Computed values

crystal	theory	remark	energy of reaction with all species adsorbed separately [eV]
splitting of surface-bound Ta(CH3O)(NH2) into surface-bound Ta(NH2) and CH3O on the nitrogen-terminated (10-11) face of the epsilon phase of TaN	r2SCAN+rVV10//rev-vdW-DF2	this method puts whole depositions too far uphill	0.17